First-principles data

| Crystal | Case | Functional | Remark | ⁷¹Ga quadrupole coupling C_Q (eQV_zz/h) [MHz] | EFG asymmetry parameter η |
|---|---|---|---|---|---|
| non-crystalline InGaZnO4 | Ga atom (bonded to 5 O; 3.82 Å from the defect) at an O vacancy (charge 0; the missing O was bonded to 3 In and 1 Zn; nearest metals Zn at 1.6 Å, In at 1.6 Å, In at 2.3 Å, In at 2.5 Å and Ga at 3.6 Å) | r2SCAN | such values missed their lab check; a learned potential made the glass; the sign means little, as η is near 1 | -13.7 | 1 |